At the r2SCAN on HSE06 geometries level, the complex formed by Mn substituting for Ga and Be substituting for Ga (MnGa–BeGa) in wurtzite gallium nitride (charge +1, spin 1, about Cs symmetry, nucleus: Ga with 4 N at 1.93 to 2.03 Å, 3.22 Å from the atom with the most spin, mean of 2 alike) shows a ⁶⁹Ga quadrupolar coupling constant C_Q of 21.9 MHz and an atomic spin population (Voronoi partitioning) of 0.007 electrons.